DFT results

Crystal  Space group  System  Functional  Remark  Result
K2CuSbCl6  Fm-3m, cubic  -  revPBE  doubtful: it includes the strain energy of another functional's geometry  formation energy -1.1 eV atom⁻¹
GeNbAsO6  P312, trigonal  -  SCAN  doubtful  CBM effective mass 0.75 m_e
La2FeCoO6  C2/m, monoclinic  -  PET-OMat-S (machine-learned potential)  -  VRH shear modulus G 60.80 GPa; isotropic Young's modulus in the Voigt–Reuss–Hill (VRH) scheme 156.1 GPa; highest Γ-point phonon frequency of the simulation cell 644.0 cm-1; energy relative to the ordered P-1 structure 9.988 meV atom⁻¹; ν_VRH 0.284; longitudinal sound speed in the polycrystalline material 5.447 km s⁻¹
ordered Sc0.5Al0.5N  Pmn2_1, orthorhombic  Pm configuration, 50% heteroatomic pairs  hybrid DFT (HSE06)  -  theoretical band gap E_g 3.6 eV
Al2AsSb  P4/mmm  at 4 GPa  PET-OMAD-S (machine-learned potential)  -  average volume per atom 20 Å3/atom
Pt3PdSi4  Pm, monoclinic  -  DFT-LDA  -  theoretical band gap E_g 0.0 eV
ZrTi5N6  C2/m  -3% biaxial strain in the (001) plane  optB88-vdW  -  density of electronic states g(E) within roughly 0.4 eV on either side of the Fermi level 0.393 states/eV per atom
ordered MoSe0.5Te1.5  P3m1, trigonal  +2% strain applied along the [11-20] axis  PET-MAD-S 1.6+D3(BJ) (machine-learned potential)  -  E_strain 3.986 meV atom⁻¹; σ (uniaxial, tension positive) 2.609 GPa
Nb2W3C2N3  P-6m2, hexagonal  +2% biaxial (0001) strain at constant perpendicular cell length  DFT (PBE)  -  density of electronic states g(E) within roughly 0.2 eV on either side of the Fermi level 0.273 states/eV per atom; E_strain 21.02 meV atom⁻¹; average in-plane stress (tensile positive) 15.12 GPa
Co2Ni2SiGe3  Pm  -1% uniaxial strain along [010]  DFT-LDA  -  theoretical band gap E_g 0.0 eV
TaTiSe2Te2  P3m1, trigonal  -  PET-OMat-S (machine-learned potential)  doubtful: it includes the strain energy of another functional's geometry  formation energy -0.7 eV atom⁻¹
GaAlN2  Pmc21  -  DFT (PBE)  -  orientationally averaged effective hole mass (harmonic average) 0.594 m_e